{"compound": "gaseous SiMe2(tBu)", "system": "name: (tert-butyl)dimethylsilicon", "method": "CCSD(T)//ωB97X-D3(BJ)", "adiabatic electron affinity (AEA) [eV]": 1.05}
{"compound": "gaseous Zn(vinyl)2", "system": "name: divinylzinc", "method": "r²SCAN-D4//ωB97X-D3(BJ)", "remark": "not checked against measurements; the ion is at best metastable", "adiabatic electron affinity (AEA) [eV]": -0.23, "vertical detachment energy (VDE) of the anion [eV]": 0.58}
{"compound": "gaseous SnMe3(SiH3)", "system": "name: trimethyl(silyl)tin", "method": "B2GP-PLYP-D3(BJ)//ωB97X-D3(BJ)", "remark": "not checked against measurements; the ion is at best metastable", "adiabatic electron affinity (AEA) [eV]": -0.32, "vertical detachment energy (VDE) of the anion [eV]": 0.91}
{"compound": "gaseous Cu(acac)(N2)", "system": "name: (acetylacetonato)(dinitrogen)copper", "method": "r²SCAN-D4//ωB97X-D3(BJ)", "remark": "not checked against measurements; the ion is at best metastable", "adiabatic electron affinity (AEA) [eV]": -0.04, "vertical detachment energy (VDE) of the anion [eV]": 0.55}
{"compound": "gaseous GaMe2(NHMe)", "system": "name: dimethyl(methylamido)gallium", "method": "r²SCAN-D4//ωB97X-D3(BJ)", "remark": "not checked against measurements; the ion is at best metastable", "adiabatic electron affinity (AEA) [eV]": -0.16, "vertical detachment energy (VDE) of the anion [eV]": 0.56}
{"compound": "gaseous GaMe2(NiPr2)", "system": "name: (diisopropylamido)dimethylgallium", "method": "r²SCAN-D4//ωB97X-D3(BJ)", "remark": "not checked against measurements; the ion is at best metastable", "adiabatic electron affinity (AEA) [eV]": -0.07, "vertical detachment energy (VDE) of the anion [eV]": 0.66}
{"compound": "gaseous Si2H5(NiPr2)", "system": "name: (diisopropylamino)disilane", "method": "PBE0-D3(BJ)//ωB97X-D3(BJ)", "remark": "this method's mean absolute error is over its lab check's limit; the ion is at best metastable", "adiabatic electron affinity (AEA) [eV]": -0.51}
{"compound": "gaseous GaCl2(NHtBu)", "system": "name: (tert-butylamido)dichlorogallium", "method": "PBE0-D3(BJ)//ωB97X-D3(BJ)", "remark": "not checked against measurements", "adiabatic electron affinity (AEA) [eV]": 1.18, "vertical detachment energy (VDE) of the anion [eV]": 2.63}
{"compound": "gaseous Hf(SiMe3)(OMe)3", "system": "name: trimethoxo(trimethylsilyl)hafnium", "method": "r²SCAN-D4//ωB97X-D3(BJ)", "remark": "not checked against measurements; the ion is at best metastable; a dipole-bound anion wouldn't show in this basis", "adiabatic electron affinity (AEA) [eV]": -0.29}
{"compound": "gaseous IrCp(CO)(PH3)", "system": "name: carbonyl(cyclopentadienyl)(phosphine)iridium", "method": "PBE0-D3(BJ)//ωB97X-D3(BJ)", "remark": "not checked against measurements; the ion is at best metastable; a dipole-bound anion wouldn't show in this basis", "adiabatic electron affinity (AEA) [eV]": -0.07}
{"compound": "gaseous RhCp(cod)", "system": "name: (1,5-cyclooctadiene)(cyclopentadienyl)rhodium", "method": "r²SCAN-D4//ωB97X-D3(BJ)", "remark": "not checked against measurements; the ion is at best metastable", "adiabatic electron affinity (AEA) [eV]": -0.15, "vertical detachment energy (VDE) of the anion [eV]": 0.26}
{"compound": "gaseous SiFCl2I", "system": "name: dichlorofluoroiodosilane", "method": "PBE0-D3(BJ)//ωB97X-D3(BJ)", "remark": "not checked against measurements", "adiabatic electron affinity (AEA) [eV]": 1.20, "vertical detachment energy (VDE) of the anion [eV]": 2.80}
{"compound": "gaseous Si(nPr)Cl3", "system": "name: trichloro(propyl)silane", "method": "PBE0-D3(BJ)//ωB97X-D3(BJ)", "remark": "this method's mean absolute error is over its lab check's limit", "adiabatic electron affinity (AEA) [eV]": 0.38}
{"compound": "gaseous AlCl(NH2)2", "system": "name: diamidochloroaluminium", "method": "CCSD(T)//ωB97X-D3(BJ)", "remark": "not checked against measurements; the ion is at best metastable", "adiabatic electron affinity (AEA) [eV]": -0.01, "vertical detachment energy (VDE) of the anion [eV]": 1.26}
{"compound": "gaseous AsMe(iPr)", "system": "name: isopropyl(methyl)arsenic", "method": "ωB97M-V//ωB97X-D3(BJ)", "remark": "not checked against measurements", "adiabatic electron affinity (AEA) [eV]": 0.79}
{"compound": "gaseous Mo(iPrCp)H2", "system": "name: dihydrido(isopropylcyclopentadienyl)molybdenum", "method": "B2GP-PLYP-D3(BJ)//ωB97X-D3(BJ)", "remark": "not checked against measurements; a ground state's spin is unsure", "adiabatic electron affinity (AEA) [eV]": 1.02, "vertical detachment energy (VDE) of the anion [eV]": 1.18}
{"compound": "gaseous CS2", "system": "name: carbon disulfide", "method": "ωB97M-V//ωB97X-D3(BJ)", "remark": "not checked against measurements", "adiabatic electron affinity (AEA) [eV]": 0.43, "vertical detachment energy (VDE) of the anion [eV]": 1.31}
{"compound": "gaseous Sn(allyl)Me3", "system": "name: (allyl)trimethyltin", "method": "r²SCAN-D4//ωB97X-D3(BJ)", "remark": "not checked against measurements; the ion is at best metastable", "adiabatic electron affinity (AEA) [eV]": -0.20, "vertical detachment energy (VDE) of the anion [eV]": 0.84}
{"compound": "gaseous WO2Et", "system": "name: ethyldioxotungsten", "method": "ωB97M-V//ωB97X-D3(BJ)", "remark": "not checked against measurements", "adiabatic EA with rearrangement of the anion [eV]": 3.08}
{"compound": "gaseous ZnCl(NH3)", "system": "name: amminechlorozinc", "method": "ωB97M-V//ωB97X-D3(BJ)", "remark": "not checked against measurements", "adiabatic EA (anion relaxes to weakly associated fragments) [eV]": 1.82}
{"compound": "gaseous AcOnBu", "system": "name: butyl acetate", "method": "B2GP-PLYP-D3(BJ)//ωB97X-D3(BJ)", "remark": "not checked against measurements; the ion is at best metastable", "adiabatic EA (anion relaxes to weakly associated fragments) [eV]": -0.18}
{"compound": "gaseous F", "system": "name: fluorine atom", "method": "ωB97M-V//ωB97X-D3(BJ)", "remark": "not checked against measurements", "adiabatic electron affinity (AEA) [eV]": 3.34}
{"compound": "gaseous AlEtCl2", "system": "name: dichloro(ethyl)aluminium", "method": "r²SCAN-D4//ωB97X-D3(BJ)", "remark": "not checked against measurements", "adiabatic electron affinity (AEA) [eV]": 0.96, "vertical detachment energy (VDE) of the anion [eV]": 2.00}
{"compound": "gaseous In(MeCp)", "system": "name: (methylcyclopentadienyl)indium", "method": "CCSD(T)//ωB97X-D3(BJ)", "remark": "not checked against measurements; more diffuse functions might bind the anion more; the ion is at best metastable", "adiabatic electron affinity (AEA) [eV]": -0.23, "vertical detachment energy (VDE) of the anion [eV]": 0.13}
{"compound": "gaseous PhOMe", "system": "name: anisole", "method": "PBE0-D3(BJ)//ωB97X-D3(BJ)", "remark": "not checked against measurements; the ion is at best metastable", "adiabatic EA (anion relaxes to weakly associated fragments) [eV]": -0.35, "vertical detachment energy of the anion (weakly bound fragments) [eV]": 2.37}
{"compound": "gaseous SiCl(NEtMe)", "system": "name: chloro(ethylmethylamido)silicon", "method": "ωB97M-V//ωB97X-D3(BJ)", "remark": "not checked against measurements", "adiabatic electron affinity (AEA) [eV]": 0.13}
{"compound": "gaseous IrH2", "system": "name: iridium dihydride", "method": "ωB97M-V//ωB97X-D3(BJ)", "remark": "not checked against measurements; a ground state's spin is unsure", "adiabatic electron affinity (AEA) [eV]": 0.74, "vertical detachment energy (VDE) of the anion [eV]": 0.72}
{"compound": "gaseous Si(NMe2)", "system": "name: (dimethylamido)silicon", "method": "CCSD(T)//ωB97X-D3(BJ)", "remark": "not checked against measurements; a ground state's spin is unsure", "adiabatic electron affinity (AEA) [eV]": 0.14, "vertical detachment energy (VDE) of the anion [eV]": 0.32}
{"compound": "gaseous CF3CFBr", "method": "ωB97M-V//ωB97X-D3(BJ)", "remark": "not checked against measurements", "adiabatic electron affinity (AEA) [eV]": 2.21}
{"compound": "gaseous WCp(CO)", "system": "name: carbonyl(cyclopentadienyl)tungsten", "method": "r²SCAN-D4//ωB97X-D3(BJ)", "remark": "not checked against measurements; a ground state's spin is unsure; the ion may have a lower form", "adiabatic electron affinity (AEA) [eV]": 1.12}
{"compound": "gaseous GaCl2(OMe2)", "system": "name: dichloro(dimethyl ether)gallium", "method": "ωB97M-V//ωB97X-D3(BJ)", "remark": "not checked against measurements", "adiabatic EA (anion relaxes to weakly associated fragments) [eV]": 2.66}
{"compound": "gaseous In(NHtBu)", "system": "name: (tert-butylamido)indium", "method": "ωB97M-V//ωB97X-D3(BJ)", "remark": "not checked against measurements", "adiabatic electron affinity (AEA) [eV]": 0.06}